Calculated properties

Q: What does DFT-LDA give for bromine on the sulfur site in ordered W0.5Mo0.5STe [P-6m2] (-1.6% biaxial strain in the (0001) plane (indexed on the ordered cell), 1 in 8) (remark: doubtful: it includes the strain energy of another functional's geometry)?
A: The ΔE_sub is 0.94 eV.